Calculated properties

Compound & Space group & Case & Theory & Average volume per atom [A^3/atom] \\
\hline
Na2HgSiS4 & I-42m & -4.5% uniaxial strain along [110] & r²SCAN & 23.8 \\